Calculated properties

* V3SeBr7 (Cm): r2SCAN+U+rVV10 magnetic moment 0.0 μB per atom